crystal, system, theory, remark, result
"Mo at the Σ11 STGB (boundary plane (113), tilt axis [1-10]) in fcc Cu", "substituted for Cu, areal solute concentration 1.18 atoms/nm²", r2SCAN + Landauer transport, this method missed its lab check on pure metals' clean boundaries; what a magnetic solute adds depends strongly on the functional; the functionals differ on the solute's moment; may not be converged, solute contribution to the specific grain boundary resistance 0.316 fΩ m²; Sharvin-corrected specific resistance 0.381 fΩ m²; 1 − T̄ (T̄ = mean electron transmission probability) 30.2 %; specific Landauer conductance (per unit area) 0.7924 ×10¹⁵ S/m²
the reaction SiHCH2CHCH2* → SiCH2CHCH2* + H* on Ni/Si-terminated NiSi(111), -, harmonic transition-state theory on rev-vdW-DF2, this method missed its lab check on barriers; a pose that displaces a surface atom is lower; the saddle is mainly another motion than the bond's breaking, "lg(k_rev/s⁻¹) at 300 °C, site-normalised, unit coverages 5.0"
"Pt(CH3)2(CO)2 + H2 → PtH2(CH3)2(CO)2 (gas phase, oxidative addition)", -, CCSD(T)//ωB97X-D3(BJ), the same calculation in ωB97M-V missed its lab check on transition metals' reaction enthalpies, H(products) − H(reactants) at 298 K 60.3 kJ mol⁻¹
amorphous 2:1:1 indium-gallium-zinc oxide, "In atom (bonded to 5 O; 3.72 Å from the defect) at an O vacancy holding one H (charge -1; as H on metal; the missing O was bonded to 2 Ga and 1 Zn; nearest metals Ga at 1.7 Å, Ga at 1.9 Å, Zn at 2.4 Å, Ga at 2.6 Å and Ga at 3.7 Å)", HSE06 on r2SCAN geometries, "such values missed their lab check, which had only other elements; a learned potential made the glass; the structure isn't a minimum in HSE06; metals trap two of the electrons, and in HSE06 such forms are almost never as stable as charge +1; the sign means little, as η is near 1", QCC C_Q for In-115 195 MHz
gaseous ZnMeBr, name: bromo(methyl)zinc, PBE0-D3(BJ)//ωB97X-D3(BJ), -, first vertical ionization energy 10.28 eV
4H-SiC (P63mc) with N on 2.08% of the Si sites (1.0×10²¹ cm⁻³), "periodic array of neutral dopants, site beside 4 C (hexagonal), at the undoped r2SCAN lattice, site symmetry 3m, no spin-orbit coupling", HSE06 on r2SCAN geometries, "not checked against measurements; another form is close in energy, and other methods may prefer it; one dopant per cell can't show mixed charge states", number of itinerant carriers in the host bands per dopant 0.00
reaction HBr* → Br* + H* on Mo/N-terminated β-Mo2N(001), -, harmonic transition-state theory on optB88-vdW//rev-vdW-DF2, the same calculation in rev-vdW-DF2 missed its lab check on barriers; the saddle is mainly another motion than the bond's breaking, "decadic logarithm of the forward rate coefficient in s⁻¹ at 200 °C 12.5; decadic logarithm of the forward rate coefficient in s⁻¹ at 300 °C 12.5; decadic logarithm of the forward rate coefficient in s⁻¹ at 400 °C 12.6; lg(k_rev/s⁻¹) at 300 °C, site-normalised, unit coverages -6.4; base-10 logarithm of the reactive sticking coefficient at 300 °C 0.0"
amorphous In-Ga-Zn oxide (In:Ga:Zn = 2:2:1), "O atom (bonded to 2 Ga and 1 Zn; 3.52 Å from the defect) at interstitial H (charge -1; as a hydroxyl; nearest metals Zn at 2.5 Å, Ga at 2.5 Å, In at 2.7 Å, Ga at 2.8 Å and Ga at 2.8 Å)", HSE06 on r2SCAN geometries, "such values missed their lab check; a learned potential made the glass; metals trap two of the electrons, and in HSE06 such forms are almost never as stable as charge +1", ¹⁷O quadrupole coupling constant (C_Q) 4.90 MHz